Calculated properties

When ordered ZrS0.2Se1.8 (Cm) is calculated with rev-vdW-DF2, the atomic volume is 24.9 A^3/atom. When La4PtNi2Pd (Pmm2) is calculated with r²SCAN, the atomic volume is 24.2 A^3/atom.